Computed values

orthorhombic Mo3Al5 [Cmmm] by GAM => D(E) averaged from about 0.2 eV below to about 0.2 eV above EF 0.698 states/eV per atom, shear modulus (VRH average) 86.19 GPa, E_VRH 221.2 GPa, ν (Hill average) 0.283, polycrystalline longitudinal sound velocity 6.956 km s⁻¹, polycrystalline transverse sound velocity 3.828 km s⁻¹
orthorhombic SrMg2O3 [Immm] by optB86b-vdW => volume per atom 12.3 Å³/atom
monoclinic HfSnPtSe6 [Cm], using the TiSnPtSe6 cell parameters by optB86b-vdW => computed energy band gap 0.67 eV
tetragonal ZnIn2Se4 [P-42m] by r2SCAN+D4 (remark: without LO-TO splitting) => highest-frequency Γ mode without LO–TO splitting 216 1/cm
trigonal Sc5YN6 [P-3m1] by HSE => computed energy band gap 0.89 eV
rhombohedral Hf2CS [R3m] by SevenNet-l3i5 (machine-learned potential) => formation energy per atom -1.33 eV per atom
monoclinic NaCP [Cc] by PET-OMat-S (machine-learned potential) => volume per atom 23.5 Å³/atom
tetragonal SnSe2 [I-42d], using the GeSe2 cell parameters by DFT-LDA (remark: doubtful: it relaxed to a cell whose proportions differ from the given one's by over 8%) => computed smallest direct gap 0.402 eV [experiment: unstrained SnSe2 (CdI2 type, P-3m1): smallest direct gap = 1.62 eV (single crystal, 300 K, forbidden direct transitions, optical absorption edge)]
Ga3NPSb [P3m1], +0.75% shear strain between [0001] and [11-20] by HSE => D(E) averaged from about 0.2 eV below to about 0.2 eV above EF 0.080 states/eV per atom, strain energy per atom 0.129 meV per atom, shear stress τ 0.279 GPa
rhombohedral TiSi3C4 [R3m] by rev-vdW-DF2 => computed smallest direct gap 1.515 eV
β-WSi2, biaxially strained by +2% in the (10-10) plane, cell otherwise fixed by HSE => computed smallest direct gap 0.995 eV
rhombohedral AgInSe2 [R-3m], (11-20) in-plane biaxial strain of -0.75% by r²SCAN => strain component in the direction normal to (11-20) 0.672 %
orthorhombic TaPt2 [Cmcm] by PET-MAD-S 1.6 (machine-learned potential) (remark: without LO-TO splitting) => highest-frequency Γ mode without LO–TO splitting 178 1/cm
Al4Sb3N [Cm] by GGA-PBEsol => volume per atom 22.8 Å³/atom
wurtzite ZnO [P63mc], uniaxial [1-100] strain of +0.5% by HISS => computed energy band gap 3.47 eV [experiment: unstrained ZnO (adamantine, P63mc): band gap = 3.3 eV (300 K)]
Ba3NiO4 [R-3c] by RS-DDH => maximum local spin moment 1.466 μ_B